DFT results

[r2SCAN+D3(BJ)] Ca6GeO8 (space group Fm-3m, No. 225), neutral native Ge interstitial, 30-atom supercell: net spin moment of the cell = 0.000 μB, largest spin moment on one atom = 0.000 μB
[BEEF-vdW] Cu3Nb2O8 (space group P-1), Be substituting for Cu (site 1 of 2), 1 in 6 (remark: not the ground state): net spin moment of the cell = 4.961 μB, largest spin moment on one atom = 0.586 μB
[mBJ] β-selenium dioxide, Ir substitutional on Se (site 2 of 2), 1 in every 8 substituted: net spin moment of the cell = 1 μB, largest spin moment on one atom = 0.531 μB
[BLYP] Rb5RhSeO2 (space group P4/mmm), neutral Rb vacancy (13-fold site), 36-atom cell: net spin moment of the cell = 7 μB, largest spin moment on one atom = 1.204 μB
[r2SCAN] HgZnC4N4S4 (space group P1, No. 1), neutral antisite C on the N sublattice, 28-atom supercell: net spin moment of the cell = 1 μB, largest spin moment on one atom = 0.163 μB
[r2SCAN+D3(BJ)-ATM] Sr2La2O5 (space group Cmce, No. 64), Hf substitutional on La, 1 in every 8 substituted: net spin moment of the cell = 1 μB, largest spin moment on one atom = 0.133 μB
[r2SCAN+rVV10] yttrium oxyorthogermanate (space group C2/c, No. 15), Cu substitutional on Ge, 1 in every 4 substituted: net spin moment of the cell = 3 μB, largest spin moment on one atom = 1.054 μB
[AK13] InAl3P4 (space group Pc, No. 7), neutral P vacancy (site 3 of 4), 32-atom supercell: net spin moment of the cell = 0.991 μB, largest spin moment on one atom = 0.117 μB
[rMS-RPBEl] FeCoNiAl (space group F-43m), neutral Co-on-Al antisite, 32-atom cell (remark: doubtful): net spin moment of the cell = 42.46 μB
[SCAN] Li4Cl3Br (space group Pm-3m), Pb substituting for Li (next to 6 Cl), 1 in 32: net spin moment of the cell = 1 μB, largest spin moment on one atom = 0.232 μB
[r2SCAN+D3(BJ)] InGaSe2 (space group P-6m2, No. 187), Sn substitutional on Ga (next to 1 In and 3 Se), 1 in every 12 substituted (remark: doubtful): net spin moment of the cell = 0.333 μB, largest spin moment on one atom = 0.054 μB
[r2SCAN] Ca3Al2P4 (space group C2/c, No. 15), Ge substitutional on P (6-fold site), 1 in every 16 substituted: net spin moment of the cell = 1 μB, largest spin moment on one atom = 0.256 μB
[TM] Cs2AgVS4 (space group Fddd, No. 70), W substitutional on vanadium, 1 in every 4 substituted: net spin moment of the cell = 1 μB, largest spin moment on one atom = 0.317 μB
[PBEsol+U] Zn2SiO5 (space group Cm, No. 8), Al substitutional on Zn, 1 in every 8 substituted: net spin moment of the cell = 1 μB, largest spin moment on one atom = 0.643 μB
[r2SCAN] KB2SbO6 (space group R-3, No. 148), neutral Cu interstitial, 40-atom supercell (remark: doubtful: the moment doesn't fit the electron count, so bands are partly filled on this k-mesh): net spin moment of the cell = 0.556 μB, largest spin moment on one atom = 0.051 μB
[PBEsol+D3(BJ)] CsPH (space group P1, No. 1), neutral H vacancy (3-fold site), 36-atom supercell: net spin moment of the cell = 1.001 μB, largest spin moment on one atom = 0.201 μB
[r2SCAN] carbon (space group Fd-3m, No. 227), substitutional Be dopant, 1 in every 54 substituted (remark: doubtful: the moment doesn't fit the electron count, so bands are partly filled on this k-mesh): net spin moment of the cell = 1.189 μB, largest spin moment on one atom = 0.180 μB
[PBEsol] SiC2N4 (space group Pn-3m), Re substituting for Si, 1 in 8: net spin moment of the cell = 1 μB, largest spin moment on one atom = 0.325 μB
[r2SCAN] Hg3S2F2 (space group I213), O substituting for F, 12.5% O: net spin moment of the cell = 1 μB, largest spin moment on one atom = 0.587 μB
[LDA] H2MoO3Cl2 (space group Pmn21), Nb substituting for Mo, 1 in 4: net spin moment of the cell = 0.995 μB, largest spin moment on one atom = 0.464 μB
[r2SCAN+D4] Mg2AgInS4 (space group I-42m), Bi substituting for S, 5% Bi: net spin moment of the cell = 1 μB, largest spin moment on one atom = 0.308 μB
[LDA] Na2Ga2GeSe6 (space group Fdd2), In substituting for Ge, 1 in 4 (remark: doubtful): net spin moment of the cell = 0.438 μB, largest spin moment on one atom = 0.041 μB
[PBEsol] lithium fluoride (space group I4/mmm, No. 139), O substitutional on F, biaxial ε_∥ = -1.6% on (001), 6.25% O: net spin moment of the cell = 0.998 μB, largest spin moment on one atom = 0.679 μB
[HLE17] CsRb2MgBr5 (space group Immm, No. 71), Ca substitutional on Rb, 1 in every 8 substituted (remark: doubtful): net spin moment of the cell = 0.252 μB, largest spin moment on one atom = 0.037 μB